Computed values

| Crystal | System | Method | Remark | Result |
|---|---|---|---|---|
| chlorinated (-111) surface of monoclinic HfO2 with terminal and bridging Cl coverages of 2.3 and 6.9 nm⁻², respectively | butanethiol adsorbed, 1.31 nm² cell | r2SCAN+rVV10 | includes the strain of a crowded layer | supercell dipole moment change due to adsorption, positive when the positive end points to the vacuum 0.08 e Å; ZPE correction to E_ads 0.03 eV; entropy change upon adsorption within the harmonic approximation, T = 250 °C, p = 1 bar -167 J/(mol K) |
| pristine TiN(100) | tetrakis(dimethylamido)hafnium adsorbed, 1.16 nm² cell | r2SCAN+rVV10 | - | supercell dipole moment change due to adsorption, positive when the positive end points to the vacuum 0.23 e Å; adsorption-induced change in work function, ΔW -0.39 eV; ZPE correction to E_ads 0.12 eV; entropy change upon adsorption within the harmonic approximation, T = 250 °C, p = 1 bar -300 J/(mol K) |
| bare W(110) | dimethylbis(methylcyclopentadienyl)hafnium adsorbed, 1.13 nm² cell | r2SCAN+rVV10 | crowded by its periodic images; the adsorbed molecule has a nearly broken bond | supercell dipole moment change due to adsorption, positive when the positive end points to the vacuum 1.11 e Å; adsorption-induced change in work function, ΔW -1.78 eV; ZPE correction to E_ads -0.26 eV; entropy change upon adsorption within the harmonic approximation, T = 250 °C, p = 1 bar -241 J/(mol K) |
| NH2/NH3-terminated AlN(0001), with NH2 on 3/4 and NH3 on 1/4 of the topmost Al atoms | RuO4 adsorbed, 1.00 nm² cell | r2SCAN+rVV10 | the polar slab has an unscreened field | supercell dipole moment change due to adsorption, positive when the positive end points to the vacuum -0.27 e Å; ZPE correction to E_ads 0.01 eV; entropy change upon adsorption within the harmonic approximation, T = 250 °C, p = 1 bar -135 J/(mol K) |
| bare Ru(10-10) surface | butanethiol adsorbed, 0.92 nm² cell | r2SCAN+rVV10 | r2SCAN+rVV10's magnetism here may be an artefact | supercell dipole moment change due to adsorption, positive when the positive end points to the vacuum 0.65 e Å; adsorption-induced change in work function, ΔW -1.29 eV; ZPE correction to E_ads -0.01 eV; entropy change upon adsorption within the harmonic approximation, T = 250 °C, p = 1 bar -195 J/(mol K) |
| amorphous SiO2 with 4.1 OH per nm² | hexanethiol adsorbed, 1.45 nm² cell | r2SCAN+rVV10 | one patch of a glass that a learned potential made; the slab has a lower form | supercell dipole moment change due to adsorption, positive when the positive end points to the vacuum -0.12 e Å; ZPE correction to E_ads 0.04 eV; entropy change upon adsorption within the harmonic approximation, T = 250 °C, p = 1 bar -188 J/(mol K) |
| amorphous Si3N4 with 4.3 NH2 and 4.3 NH per nm² | H2O adsorbed on a full inhibitor layer of acetic acid (bound by AcOH + NH2* → C2H3O2* + NH3; 4.3 per nm²), 1.16 nm² cell | r2SCAN+rVV10 | one patch of a glass that a learned potential made; the slab has a lower form | supercell dipole moment change due to adsorption, positive when the positive end points to the vacuum -0.03 e Å; ZPE correction to E_ads 0.11 eV; entropy change upon adsorption within the harmonic approximation, T = 250 °C, p = 1 bar -141 J/(mol K) |
| amorphous Al2O3 with 7.2 OH per nm² | GeH4 adsorbed, 1.11 nm² cell | r2SCAN+rVV10 | includes a surface proton's move; one patch of a glass that a learned potential made; the slab has a lower form | supercell dipole moment change due to adsorption, positive when the positive end points to the vacuum -0.01 e Å; ZPE correction to E_ads 0.06 eV; entropy change upon adsorption within the harmonic approximation, T = 250 °C, p = 1 bar -120 J/(mol K) |